Simulation summary

A (11$\bar{2}$0) slab of LuSc$_2$WRu$_4$ intermetallic in R$\bar{3}$m was studied in r²SCAN, where its surface formation energy equals 2.28 J m-2.

The (131) surface of Ba3Ca2Ge3 in Cmcm was studied in r²SCAN (remark: perhaps lowered by a distortion), where its surface formation energy equals 0.48 J m-2.